{"compound": "Zn3NiSr6", "space_group": "C2/m", "method": "DFT-r2SCAN", "net magnetization [μB per atom]": 0.0}